Simulation summary

MACE-MPA-0 (machine-learned potential) gives a Si_Al center in tetragonal Zr2InAl intermetallic (space group I4/mmm) (1 in every 8 substituted) a substitution energy of 0.1 eV.